Y2Sc4Sn3O2 in I4/mmm, no. 139
functional: DFT (PBEsol)
density of states within about 0.4 eV of the Fermi level: 0.524 states/eV per atom
shear modulus (Hill average): 54.84 GPa
Young's modulus (Hill average): 136.7 GPa
elastic constant C11: 163.8 GPa
elastic constant C12: 75.93 GPa
elastic constant C13: 42.53 GPa

La4SnSbSe2 in P2/m, no. 10, neutral point defect V_La (next to 1 Sb, 3 Se and 2 Sn), calculated in a cell of 32 atoms
functional: DFT (PBEsol)
density of states within about 0.4 eV of the Fermi level: 0.454 states/eV per atom

Hf3ZrC2Sn2 in P3m1, neutral Zr-on-Hf antisite (site 2 of 3), 32-atom cell
functional: optPBE-vdW
density of states within about 0.4 eV of the Fermi level: 0.372 states/eV per atom

Sc2ZrAlC in P4/mmm, no. 123
functional: HSE06 hybrid DFT
density of states within about 0.4 eV of the Fermi level: 0.320 states/eV per atom

Si8CGe7 in Cm, no. 8, neutral point defect H_i, calculated in a cell of 32 atoms
functional: HSE12s
density of states within about 0.4 eV of the Fermi level: 0.082 states/eV per atom

La10In3Sb3 in P-62m
functional: v2-sregTM
density of states within about 0.4 eV of the Fermi level: 1.162 states/eV per atom

alpha-Ti3C2Si, point defect Ge_C, 1-in-16 replacement
functional: r2SCAN+D3(BJ)-ATM
density of states within about 0.4 eV of the Fermi level: 0.312 states/eV per atom

Sr4Cu3Ga in Pmm2, no. 25
functional: vdW-DF3-opt1
density of states within about 0.4 eV of the Fermi level: 0.677 states/eV per atom

AuCu5Sn4Bi2 in P3m1, no. 156, neutral point defect V_Bi (next to 6 Cu), calculated in a cell of 36 atoms
functional: DFT (PBEsol)
density of states within about 0.4 eV of the Fermi level: 0.381 states/eV per atom

La3Rh4Ga2 in C2/m, no. 12, neutral point defect V_Rh (next to 3 Ga, 4 La and 3 Rh), calculated in a cell of 27 atoms
functional: r2SCAN meta-GGA
density of states within about 0.4 eV of the Fermi level: 0.618 states/eV per atom

ZrNiSi in Pnma, no. 62, neutral point defect Zr_Ni, calculated in a cell of 24 atoms
functional: AM05
density of states within about 0.4 eV of the Fermi level: 0.578 states/eV per atom

Ga3AlN3As in Cm, Cd substituting for Al (site 1 of 2), 1 in 4
functional: r2SCAN meta-GGA
density of states within about 0.4 eV of the Fermi level: 0.048 states/eV per atom

NbTi2Si2C5 in P3m1, no. 156, neutral point defect V_C (next to 3 Nb and 1 Si), calculated in a cell of 30 atoms
functional: DFT (PBEsol)
density of states within about 0.4 eV of the Fermi level: 0.336 states/eV per atom

ordered Pb4Se1.5S1.5 in C2/m, no. 12
functional: r2SCAN meta-GGA
density of states within about 0.4 eV of the Fermi level: 0.356 states/eV per atom

WRh3 in P63/mmc, no. 194
functional: HSE06 hybrid DFT
density of states within about 0.4 eV of the Fermi level: 0.554 states/eV per atom

La2Pt5Zn5 in Pmmm, no. 47, point defect Co_Pt (next to 6 Zn), 1-in-10 replacement
functional: DFT (PBEsol)
density of states within about 0.4 eV of the Fermi level: 0.529 states/eV per atom